Formula  Symmetry  Case  Method  Result
tetragonal Ba2CuF2O2  I4/mmm  +5.4% shear strain between [110] and [001]  DFT-r2SCAN  lowest zone-centre optic mode frequency (negative when imaginary) 83.31 cm-1
Zr8Sn3Ge  I4mm  -  HSE12s  DOS near EF (about ±0.4 eV) 0.663 states/eV per atom; ΔH_mix relative to Zr2Ge (P4/nmm) and Zr2Sn (P4/nmm) 15.85 meV atom⁻¹